Computed values

Q: What does RPBE on rescaled r2SCAN geometries give for decohesion at a (111) layer of zirconium atoms substituting for cobalt in cubic cobalt disilicide (CoSi2) [Fm-3m] (fluorite prototype, 2.05 Zr/nm² or 1 per 4 primitive cells in the plane, uncharged cell, cleavage between planes with d = 1.53 Å, Si outermost on both fracture surfaces) (remark: not checked against measurements)?
A: The change in unrelaxed cleavage energy per Zr atom with respect to the pristine crystal is -0.74 eV, the maximum traction under rigid separation (estimated at the r2SCAN peak-traction opening) is 23.7 GPa and the relative change in peak traction compared with the pure crystal, estimated at the r2SCAN peak opening is -6.0 %.